Simulation summary

α-Al2O3, Nb substituting for Al, charge -1, spin 3/2, about C3 symmetry, nucleus: Nb with 6 O at 2.11 to 2.16 Å, part of the defect and with the most spin by HSE → net spin within the atom's Voronoi cell 2.192 electrons, s-orbital spin population in the atom's PAW sphere 0.014 electrons, spin-up minus spin-down p occupation in the atom's PAW sphere 0.017 electrons, d contribution to the site's PAW-sphere spin magnetisation 2.136 electrons
wurtzite GaN in P63mc, As on N's site next to As on N's site, net spin 1 μB at charge +1 and 0 μB at charge 0 by r²SCAN (remark: such values missed their lab check) → Franck–Condon shift d_FC in charge state +1, from the geometry of charge state 0 0.46 eV, Huang–Rhys factor on the q = +1 potential energy surface, starting from the q = 0 structure 17, accepting-mode phonon energy ħΩ for charge state +1, along the +1/0 configuration coordinate 21 meV, Franck–Condon shift d_FC in charge state 0, from the geometry of charge state +1 0.55 eV, Huang–Rhys factor on the q = 0 potential energy surface, starting from the q = +1 structure 19, accepting-mode phonon energy ħΩ for charge state 0, along the +1/0 configuration coordinate 23 meV
amorphous HfO2 with 6.7 OH/nm², band of the Hf-O stretch of OH bonded to two Hf (mixed with the Hf-Cl stretch of Cl bonded to Hf; the lower in wavenumber of 2 such; one mode per cell) at the reacting site after the step O-HfCl3* + H2O → O-HfCl2(OH)* + HCl (earlier: HfCl4 binds at O-H and loses Cl as HCl), 1.2 nm² per periodic cell by r2SCAN+rVV10 (remark: one small patch, and a learned potential made the glass; the product may have lower forms) → mean internuclear distance r of the bonds taking part in the stretch 2.241 Å, k_∥ (Cartesian, interatomic, along the bond) 2.9 eV/Å²
gaseous Co(CF3)(CO)3, name: tricarbonyl(trifluoromethyl)cobalt by B2GP-PLYP-D3(BJ)//ωB97X-D3(BJ) (remark: not checked against measurements; the double hybrid and the other functionals disagree; a ground state's spin is unsure; spin-contaminated) → electron affinity E(optimized neutral) − E(optimized anion) 1.42 eV
amorphous In-Ga-Zn-O (In:Ga:Zn = 1:4:1), O atom (bonded to 1 Ga and 2 Zn; 2.66 Å from the defect) at an O vacancy holding one H (charge -1; as H on metal; the missing O was bonded to 2 Ga and 1 Zn; nearest metals Ga at 1.5 Å, Ga at 1.5 Å, Zn at 2.1 Å, Zn at 3.5 Å and Zn at 3.6 Å) by r²SCAN (remark: such values missed their lab check; a learned potential made the glass; metals trap two of the electrons, and in HSE06 such forms are almost never as stable as charge +1) → ¹⁷O quadrupolar coupling constant C_Q 3.04 MHz, electric field gradient asymmetry parameter 0.79
H2O2/Pt(111) by rev-vdW-DF2 (remark: some starts fell apart, so it may be short-lived) → shortest O-Pt distance (adsorbate O, surface Pt) 2.32 Å, longest O-H bond length in the adsorbate 1.00 Å, O-O bond length of the adsorbed species 1.47 Å
Ge(100)-(2×1) with every dimer capped by one SH and one H, the SH groups aligned on one side of the row, Cl atom (in ClMoO2; bonded to Mo) of the adsorbed product of the step S-H* + MoO2Cl2 → S-MoO2Cl* + HCl, areal coverage of 0.78 per square nanometer by r2SCAN on r2SCAN+rVV10 geometries (remark: the product may have lower forms) → atoms-in-molecules (AIM) charge on Cl in the ground state -0.54 e
Pt(CH3)2(cod) + SiH2Cl2 → Pt(SiHCl2)(CH3)(cod) + CH4 (silylation, gas phase), cod: 1,5-cyclooctadiene by ωB97M-V//ωB97X-D3(BJ) (remark: not checked against measurements) → TS enthalpy at 298 K relative to separated reactants (singlet pathway, step 2 of 2) 32.6 kJ/mol